| formula | case | method | remark | hydrogen binding energy relative to the interstitial 4.2 Å inside amorphous Al2O3, with the Fermi level at the ZnO valence band maximum (positive if bound) [eV] | H dissociation energy to an interstitial site 4.2 Å into a-Al2O3, midgap E_F of ZnO (positive if bound) [eV] | binding energy of H relative to an interstitial H 4.2 Å into the amorphous Al2O3, E_F at the conduction-band minimum of ZnO (positive = bound) [eV] |
|---|---|---|---|---|---|---|
| an O vacancy with added H near the interface of amorphous Al2O3 on ZnO(11-20) | 0.5 Å into the amorphous Al2O3 from interface 1 | r2SCAN | one site in one model; a lower structure may be missing; the passivant doesn't stay bonded at the defect; its depth differs with its charge; includes a wider rearrangement of the stack; not checked against measurements | -1.25 | -1.25 | -1.25 |